Computed values

Ga$_2$B$_2$N$_3$As (P$\bar{6}$m2, hexagonal) was studied in r²SCAN, where its hole mass (harmonic mean over directions) equals 0.214 m_e.